Computed values

| Formula | Symmetry | Functional | Remark | Result |
|---|---|---|---|---|
| Ag4CuNiAl2Te8 | C2 | SOGGA | - | calculated band gap 0.00 eV |
| Zr4Ru3Rh | Amm2 | DFT (PBEsol) | doubtful: the cell and its end members may not have kept one structure | energy of mixing from ZrRh and ZrRu in the Cmcm structure 2.155 meV/atom |